Computed values

formula	case	functional	remark	result
SiH2Cl* dissociation to SiHCl* + H* at the (111) surface of copper	-	harmonic transition-state theory on optB88-vdW//rev-vdW-DF2	the same calculation in rev-vdW-DF2 missed its lab check on barriers	log10 of the forward rate constant in s⁻¹ (200 °C) 10.3; log10 of the forward rate constant in s⁻¹ (300 °C) 10.9; log10 of the forward rate constant in s⁻¹ (400 °C) 11.3; log10 of the backward rate constant in s⁻¹ (300 °C, per site at unit coverages) 11.3
H loss from cyclo[C(CCH)CHCH(O)CHCH]* to the surface, giving cyclo[C(CC)CHCH(O)CHCH]* + H*, on Ru(10-11)	-	rev-vdW-DF2	-	C-H distance in the transition state (breaking bond) 1.54 Å; magnitude of the transition state's imaginary frequency (rigid slab) 836 cm-1; net Bader charge on the adsorbate in the transition state -1.51 e; zero-point correction to the forward barrier -0.13 eV
clean In2O3(111) surface of the bixbyite phase	reaction In* + 3 CF3COOH(g) → In vacancy holding 3 H + In(CF3COO)3(g) at a top In atom (originally bonded to 5 O), A = 1.78 nm² per surface cell	ωB97M-V//r2SCAN+rVV10	r2SCAN+rVV10 missed its lab check on which materials etch	overall reaction energy per atom removed -0.69 eV
H loss from cyclo[C(CH2CH2)CHCHCHCH]* to the surface, giving cyclo[C(CHCH2)CHCHCHCH]* + H*, on Mo(110)	-	harmonic transition-state theory on optB88-vdW//rev-vdW-DF2	the same calculation in rev-vdW-DF2 missed its lab check on barriers	log10 of the forward rate constant in s⁻¹ (200 °C) 11.7; log10 of the forward rate constant in s⁻¹ (300 °C) 11.9; log10 of the forward rate constant in s⁻¹ (400 °C) 12.1; log10 of the backward rate constant in s⁻¹ (300 °C, per site at unit coverages) 3.5
Mg substituting for one W atom at a depth of 1.2 Å in Si-terminated tetragonal WSi2(112)	off-site relaxation of Mg	BEEF-vdW on rescaled rev-vdW-DF2 geometries	the same calculation in rev-vdW-DF2 missed its lab check on pure metals	substitution energy (Mg taken from solid Mg, W returned to solid W) 1.86 eV; segregation energy (from the like site 5.1 Å deep, negative if this site is favored) -0.49 eV
amorphous 1:3:2 indium-gallium-zinc oxide	Ga atom (bonded to 4 O; 3.96 Å from the defect) at an O vacancy holding one H (charge -1; as H on metal; the missing O was bonded to 1 In, 1 Ga and 2 Zn; nearest metals Ga at 1.5 Å, Zn at 1.9 Å, Zn at 2.6 Å, In at 2.7 Å and Ga at 3.6 Å)	r²SCAN	not checked against measurements; a learned potential made the glass; it may ionize in a larger cell; metals trap two of the electrons, and in HSE06 such forms are almost never as stable as charge +1; without the cell's charged background, about 0.2 eV higher per unit of positive charge; with the core hole its sign may differ	initial-state Ga 1s binding-energy shift (relative to its element's mean in the defect-free film) -0.09 eV; initial-state Ga 1s binding-energy shift (relative to the same atom without the defect) 0.00 eV
gas-phase reaction HfCl4(AsH3) → HfCl4 + AsH3	-	PBE0-D3(BJ)	not checked against measurements	bond dissociation enthalpy at 298 K 31.9 kJ/mol; reaction entropy at 298 K and 1 bar 133 J/(mol K)
first transition state in the aqueous oxidation of the Si-Ge bond of SiHF2-GeH3 (a cluster model of SiGe) by peracetic acid	3 further explicit waters, etchant at 1 mol/L, multistep oxidation; at this point: Si-O forms and H transfer	B3LYP-D4/C-PCM	-	Si-Ge distance (bond to the leaving group) 2.390 Å; magnitude of the imaginary frequency 432 cm-1; Si-O distance (forming bond) 2.067 Å; angle between the forming bond and the bond to the leaving group 89 degrees
gallium(III) arsenide	W interstitial, global-minimum configuration found for each charge state	DD-r2SCAN	-	relaxation volume (charge +2, Fermi level at the valence band top) 12.9 Å³; relaxation volume (charge +2, Fermi level at the conduction band bottom) 49.4 Å³; slope of the formation energy with tensile biaxial strain in the (001) plane (charge +2, Fermi level at the valence band top) -69 meV/%; slope of the formation energy with tensile strain under uniaxial stress along [110] (charge +2, Fermi level at the valence band top, minimum over orientations) -39 meV/%; slope of the formation energy with tensile strain under uniaxial stress along [110] (charge +2, Fermi level at the valence band top, maximum over orientations) -29 meV/%
gas-phase reaction SiH3(Me-amd) → SiH3 + Me-amd	Me-amd: N,N'-dimethylacetamidinato	a collision-limit estimate on ωB97M(2)//PBE0-D3(BJ)	not checked against measurements	log10 of an upper bound on the high-pressure rate constant in s⁻¹ (200 °C) -24.2; log10 of an upper bound on the high-pressure rate constant in s⁻¹ (300 °C) -16.7; log10 of an upper bound on the high-pressure rate constant in s⁻¹ (400 °C) -11.4
clean (110) surface of RuAl	C atom (in C4H11NSi; bonded to 3 H and C; C-C 1.52 Å) of reacted SiH3(NEt2) (split into C4H11NSi (on Al and Ru) and 2 × H (on Ru)), surface concentration Γ = 1.00 nm⁻²	r2SCAN+rVV10	other products may be lower	bond length C-H 1.09 Å; height above the adsorbate-free surface's top heavy atom 4.5 Å
gaseous SiF2(NH3)	name: amminedifluorosilicon	ωB97M-V//ωB97X-D3(BJ)	not checked against measurements	vertical ionization energy 8.84 eV; adiabatic ionization energy 8.13 eV